Computed values

## orthorhombic Ta7B4C4 (Immm)
r²SCAN results
unscreened Drude plasma frequency ħω_p: 4.11 eV
smallest eigenvalue of the unscreened plasma frequency tensor: 1.97 eV
ħω of the lowest plasmon: 23.79 eV
αs (opaque sample): 43 %
luminous transmittance T_lum for a 10 nm thin film: 15 %
spectral width of the hyperbolic regime: 0.00 eV

## rhombohedral yttrium carbide (Y3C2) (R-3c)
r²SCAN results
unscreened Drude plasma frequency ħω_p: 1.89 eV
smallest eigenvalue of the unscreened plasma frequency tensor: 1.13 eV
ħω of the lowest plasmon: 11.42 eV
αs (opaque sample): 60 %
luminous transmittance T_lum for a 10 nm thin film: 38 %
spectral width of the hyperbolic regime: 0.03 eV

## orthorhombic La3Pd2Sn7 intermetallic (Cmmm)
r²SCAN results
unscreened Drude plasma frequency ħω_p: 3.38 eV
smallest eigenvalue of the unscreened plasma frequency tensor: 2.28 eV
ħω of the lowest plasmon: 12.63 eV
negative of the ratio of the real to the imaginary part of the permittivity at 633 nm: 0.13
αs (opaque sample): 39 %
luminous transmittance T_lum for a 10 nm thin film: 23 %

## orthorhombic W3Ru3Ir2 intermetallic (Pmmm)
r²SCAN results
unscreened Drude plasma frequency ħω_p: 5.86 eV
smallest eigenvalue of the unscreened plasma frequency tensor: 5.23 eV
αs (opaque sample): 32 %
luminous transmittance T_lum for a 10 nm thin film: 11 %
spectral width of the hyperbolic regime: 0.00 eV
⟨ε2^inter⟩ (800–2500 nm): 63

## rhombohedral Sc4Zn3Sn intermetallic (R-3m)
r²SCAN results
unscreened Drude plasma frequency ħω_p: 2.70 eV
smallest eigenvalue of the unscreened plasma frequency tensor: 2.20 eV
ħω of the lowest plasmon: 13.71 eV
negative of the ratio of the real to the imaginary part of the permittivity at 633 nm: 0.02
αs (opaque sample): 47 %
luminous transmittance T_lum for a 10 nm thin film: 26 %

## Y8Si3Te4S (R-3m)
r2SCAN+rVV10 results
unscreened Drude plasma frequency ħω_p: 3.25 eV
smallest eigenvalue of the unscreened plasma frequency tensor: 2.79 eV
ħω of the lowest plasmon: 0.91 eV
transparency bandwidth above the plasmon resonance: 0.00 eV
αs (opaque sample): 63 %
luminous transmittance T_lum for a 10 nm thin film: 43 %

## cubic scandium iridium oxide (Sc2Ir2O7) (Fd-3m)
r²SCAN results
unscreened Drude plasma frequency ħω_p: 1.59 eV
ħω of the lowest plasmon: 1.18 eV
transparency bandwidth above the plasmon resonance: 0.00 eV
αs (opaque sample): 78 %
luminous transmittance T_lum for a 10 nm thin film: 92 %
⟨ε2^inter⟩ (800–2500 nm): 5.2

## trigonal calcium rhodium carbide (Ca2RhC2) (P-3m1)
r²SCAN results
unscreened Drude plasma frequency ħω_p: 3.31 eV
smallest eigenvalue of the unscreened plasma frequency tensor: 2.23 eV
ħω of the lowest plasmon: 10.09 eV
interband absorption edge: 0.94 eV
αs (opaque sample): 60 %
luminous transmittance T_lum for a 10 nm thin film: 34 %